Calculations on AgMg2GeTe4 in I-42m with r2SCAN+rVV10 yield an unscreened plasma frequency of 1.67 eV, a root-mean-square Fermi velocity of 2.59 ×10⁵ m/s, a product of electrical resistivity ρ and carrier mean free path λ of 48.1 ×10⁻¹⁶ Ω m², a minimum plasma frequency of 1.18 eV, a largest principal value of ω_p of 1.86 eV and a ρ_0λ along the best axis of 40.0 ×10⁻¹⁶ Ω m². Calculations on Tl in Im-3m with r²SCAN yield an unscreened plasma frequency of 8.37 eV, a root-mean-square Fermi velocity of 13.3 ×10⁵ m/s and a product of electrical resistivity ρ and carrier mean free path λ of 9.67 ×10⁻¹⁶ Ω m². Calculations on IrPd2In3 in Cmmm with r²SCAN yield an unscreened plasma frequency of 5.02 eV, a root-mean-square Fermi velocity of 6.21 ×10⁵ m/s, a product of electrical resistivity ρ and carrier mean free path λ of 13.4 ×10⁻¹⁶ Ω m², a minimum plasma frequency of 4.58 eV, a largest principal value of ω_p of 5.57 eV and a ρ_0λ along the best axis of 11.1 ×10⁻¹⁶ Ω m². With r2SCAN+rVV10, we obtain for orthorhombic K2SrInAs2 (potassium strontium indium arsenide) in Pmc2_1 an unscreened plasma frequency of 1.68 eV, a root-mean-square Fermi velocity of 4.03 ×10⁵ m/s, a product of electrical resistivity ρ and carrier mean free path λ of 73.0 ×10⁻¹⁶ Ω m², a minimum plasma frequency of 0.51 eV, a largest principal value of ω_p of 2.62 eV and a ρ_0λ along the best axis of 31.1 ×10⁻¹⁶ Ω m². Calculations on rhombohedral Y-Ru-Rh-Ga compound YRu2RhGa4 in R-3m with r²SCAN yield an unscreened plasma frequency of 3.86 eV, a root-mean-square Fermi velocity of 4.70 ×10⁵ m/s, a product of electrical resistivity ρ and carrier mean free path λ of 17.4 ×10⁻¹⁶ Ω m², a minimum plasma frequency of 1.71 eV, a largest principal value of ω_p of 4.58 eV and a ρ_0λ along the best axis of 13.0 ×10⁻¹⁶ Ω m². Calculations on tetragonal Mg-Rh-Cu compound MgRh2Cu in P4/mmm with r²SCAN yield an unscreened plasma frequency of 5.87 eV, a root-mean-square Fermi velocity of 5.10 ×10⁵ m/s, a product of electrical resistivity ρ and carrier mean free path λ of 8.10 ×10⁻¹⁶ Ω m², a minimum plasma frequency of 5.81 eV, a largest principal value of ω_p of 5.99 eV and a ρ_0λ along the best axis of 7.65 ×10⁻¹⁶ Ω m². Calculations on ScMg2Zn3 in P4/mmm with r²SCAN yield an unscreened plasma frequency of 5.46 eV, a root-mean-square Fermi velocity of 6.94 ×10⁵ m/s, a product of electrical resistivity ρ and carrier mean free path λ of 12.7 ×10⁻¹⁶ Ω m², a minimum plasma frequency of 5.00 eV, a largest principal value of ω_p of 5.68 eV and a ρ_0λ along the best axis of 12.4 ×10⁻¹⁶ Ω m². Calculations on rhombohedral BaCa2Zn2Ge2 (barium calcium zinc germanide) in R-3m with r²SCAN yield an unscreened plasma frequency of 2.94 eV, a root-mean-square Fermi velocity of 4.87 ×10⁵ m/s, a product of electrical resistivity ρ and carrier mean free path λ of 29.2 ×10⁻¹⁶ Ω m², a minimum plasma frequency of 1.12 eV, a largest principal value of ω_p of 3.52 eV and a ρ_0λ along the best axis of 20.7 ×10⁻¹⁶ Ω m².